Calculated properties

We ran HSE06 hybrid DFT on a neutral Cu monovacancy (VCu) in Co2NiCuAl4 (space group Amm2) (32-atom simulation cell) and found that its mean density of states in a window of roughly ±0.4 eV centred on EF is 0.276 states/eV per atom. We ran DFT-LDA on Zn7Al (space group Fm-3m) and found that its mean density of states in a window of roughly ±0.4 eV centred on EF is 0.308 states/eV per atom. When ZrAgPdSn (space group F-43m) is calculated with DFT-LDA, the mean density of states in a window of roughly ±0.4 eV centred on EF is 0.423 states/eV per atom. We ran r²SCAN+SOC on a Zr substitutional on Nb (ZrNb) (site 1 of 2) in CoNb3S6 (space group P6322) (1 of 12 replaced) (remark: doubtful: a missing or small moment may come from starting with too little spin, or none) and found that its mean density of states in a window of roughly ±0.4 eV centred on EF is 0.409 states/eV per atom. We ran GGA-PBEsol on a neutral B monovacancy (VB) in Ga3BAs4 (space group P3m1) (32-atom simulation cell) and found that its mean density of states in a window of roughly ±0.4 eV centred on EF is 0.177 states/eV per atom. We ran r2SCAN meta-GGA on W2Ir9Pd (space group P4/mmm) and found that its mean density of states in a window of roughly ±0.4 eV centred on EF is 0.624 states/eV per atom. We ran r2SCAN meta-GGA on a Mg substitutional on Zn (MgZn) (site 2 of 3) in Ca5Zn3 (space group Fmmm) (1 of 12 replaced) and found that its mean density of states in a window of roughly ±0.4 eV centred on EF is 0.812 states/eV per atom. We ran r2SCAN meta-GGA on a Pd substitutional on Cu (PdCu) (site 4 of 4) in Ag3Cu2 (space group P4mm) (1 of 16 replaced) and found that its mean density of states in a window of roughly ±0.4 eV centred on EF is 0.270 states/eV per atom. We ran r2SCAN meta-GGA on Ba5Ag3 (space group Fmmm) and found that its mean density of states in a window of roughly ±0.4 eV centred on EF is 0.977 states/eV per atom. When a neutral Ni monovacancy (VNi) (site 1 of 2) in PtNi6Sn (space group P-6m2) (24-atom simulation cell) is calculated with HSE06 hybrid DFT (remark: doubtful: the cells may be in different spin or electronic states, so their differences needn't come from the stated change), the mean density of states in a window of roughly ±0.4 eV centred on EF is 0.322 states/eV per atom, the spin polarization around the Fermi energy is -16.77 %, the net spin magnetisation per cell is 13.47 Bohr magnetons and the max. atomic spin moment ms is 0.907 Bohr magnetons. When a neutral Sb interstitial (Sb(i)) in Ti2SbS (space group R3m) (52-atom simulation cell) is calculated with r²SCAN+D3(BJ)-ATM, the mean density of states in a window of roughly ±0.4 eV centred on EF is 0.698 states/eV per atom. We ran HSE06 hybrid DFT on a neutral La monovacancy (VLa) (site 1 of 2) in La8Sn5Te (space group I-4) (28-atom simulation cell) and found that its mean density of states in a window of roughly ±0.4 eV centred on EF is 0.481 states/eV per atom.